First-principles data

Formula; Space group; System; Functional; Remark; Result
InCuTe2; #122; Mg_In, at the chemical potential limit most favorable to the defect; r2SCAN+rVV10 with HSE06 band edges; -; "formation energy with Fermi level at valence band top (charge 0) 0.51 eV; formation energy with Fermi level at valence band top (charge -1) 0.55 eV"
CaScO4B; #62; Ca hopping between interstitial positions, ion charge: 2, path: the easiest that leads in all three directions; r2SCAN on a learned potential's paths; -; migration barrier in all three directions 0.85 eV
Mo2C; #162; (10-10)-oriented surface, outermost layer half a plane of Mo2C, subsurface Mo2C; r2SCAN; -; surface energy 3.09 J/m2
Zr2CaTeO8; #65; N_O, 4j position, fractional coordinates 0, 0.28, 0.5, at the defect's most favourable allowed chemical potentials; r2SCAN with HSE06 band edges; -; "formation energy with Fermi level at valence band top (charge +1) 3.28 eV; formation energy with Fermi level at valence band top (charge 0) 4.33 eV; formation energy with Fermi level at valence band top (charge -1) 6.69 eV"
Mn5Si3-type V5Si3; -; neutral v_Si, under silicon-rich conditions; r2SCAN; -; "unrelaxed formation energy 4.10 eV; change of net moment -2.1 μB"
EuPdGa3; Cmcm; (101) surface, ending in Ga over EuPdGa; r2SCAN; -; surface energy 1.17 J/m2
wurtzite AlN; -; S_N-S_N complex; r2SCAN; -; "transition level above valence band (+2/+1) 4.13 eV; transition level above valence band (+1/0) 4.61 eV; transition level above valence band (0/-1) 4.92 eV"
y-Y2Si2O7; -; C_O, crystallographic site 2e, x/a = 0.99, y/b = 0.25, z/c = 0.34; r2SCAN with HSE06 band edges; further charges may be stable; emission width at 300 K (electron capture at charge +2) 0.95 eV
Nb5Te4; #87; (310)-oriented surface, outermost layer Te, subsurface Nb, Te and Nb; r2SCAN; -; surface energy 0.38 J/m2
InV2O6; C2; (010) surface, ending in V over 2 O, from the bulk band edges; HSE06; -; ionization energy 8.68 eV
Co2C; #58; (101)-oriented surface, outermost layer Co, subsurface C; r2SCAN; -; work function 4.71 eV
CrRbO3Cl; #14; (10-1)-oriented surface, outermost layer Cl, subsurface half a plane of O, Cr (out of CrO), Rb (out of RbO), O (out of RbO), O (out of CrO), Cl, half a plane of O and CrO, from the bulk band edges; HSE06; -; electron affinity 4.51 eV